[r2SCANh] LuY7Ta24N48 (Cm): mean atomic volume = 11.3 A^3/atom
[PBEsol] TaRu3 (Pm-3m): E_form = -0.18 eV per atom
[r²SCAN] Ba2Rh3 (P-3m1): calculated energy gap = 0.00 eV
[r2SCAN+rVV10] chalcopyrite CuGaTe2 (I-42d): mean atomic volume = 26.9 A^3/atom
[RPBE] Zr7Pd3(001) slab (P4/mmm), slab: large: RPBE adsorption energy of CO = -1.672 eV
[r2SCAN, quasi-harmonic to first order] V4SiC2 (Cmcm): r2SCAN-calculated average linear thermal expansivity at T = 300 K = 6.6 ×10⁻⁶ K⁻¹, mean α_L (r²SCAN, 300–1000 K) = 8.0 ×10⁻⁶ K⁻¹, r2SCAN-calculated mean Grüneisen constant at 300 K = 1.59, (∂P/∂T)_V at 300 K (r2SCAN) = 4.62 MPa/K
[r²SCAN] Y2AlH2 (I4/mmm), (101) surface: E_surf = 1.27 J m⁻²
[r²SCAN] α-trititanium pentoxide: net magnetic moment μ = 0.25 μ_B/atom
[r2SCAN+U] Mg2FeAlTi2(PO4)6 (R3): mean atomic volume = 11.8 A^3/atom
[r²SCAN] Ni2PdP(112) slab (Cmcm), spin-unpolarized: E_surf = 1.60 J m⁻²
[RPBE] Hf4C3O(201) slab (Cmmm), slab: large: RPBE-calculated hydrogen adsorption energy ΔE_H* = -0.04 eV
[G0W0 with spin-orbit coupling] BaGe7N10 (Pc): calculated energy gap = 4.16 eV
[HSE06] BaHgS2 (Pmc21): calculated energy gap = 1.97 eV
[r²SCAN] orthorhombic La2CoO4 (Cmce): {001} Wulff area fraction = 8.6 %
[r²SCAN] La2Pd3Cd (Pmc21): bulk modulus K = 84 GPa
[r²SCAN] RuSi15C16 (I-43m): mass per unit volume = 3.53 g cm⁻³, formation energy ΔE_cp relative to the most competing phases = 126 meV per atom, cohesive energy E_c = 6.37 eV per atom
[HSE06+D3] Mo7SF48 (Im-3m): mean atomic volume = 18.1 A^3/atom
[r²SCAN] TaMn3 (P3m1): volume increase of the magnetic state relative to the nonmagnetic state = 13.71 %, magnetic deformation Σ_M = 2.78 %
[r²SCAN] NaGdTiO4 (Pbcm): bulk modulus K = 118 GPa
[HSEsol] GaTaO3 (C2/m): net magnetic moment μ = 0.00 μ_B/atom
[r²SCAN] Li2PbGeS4(100) slab (I-42m): E_surf = 0.45 J m⁻²
[PBEsol] Ta3Pd2 (I4/mmm): bulk modulus K = 220 GPa
[r2SCAN, initial state alone] calcite-type gallium borate, element: B: mean initial-state B 1s core-level binding energy = 186.25 eV, initial-state ΔE_B of B 1s (max − min over sites) = 0.00 eV
[r²SCAN] Hf3SiC2 (P63/mmc): E_form = -0.95 eV per atom